Computed values

Compound  Symmetry  Method  Frequency of the lowest Γ-point optical mode (negative values denote imaginary frequencies) [1/cm]
Au3 Ge1 Sr2  R-3m  HSE06  32.79
B6 Fe1 Ti2  R-3m  HSE06  220.9